Computed values

crystal	symmetry	system	theory	result
trigonal Au2Cu4Sn5Bi	P3m1	neutral Cu vacancy (next to 3 Bi, 2 Cu and 3 Sn), 36-atom cell	r²SCAN	density of states within about 0.4 eV of the Fermi level 0.347 states/eV per atom
ZrNiSi	P4/nmm	Cu substituting for Ni, 1 in 8	SOGGA	substitution energy 0.64 eV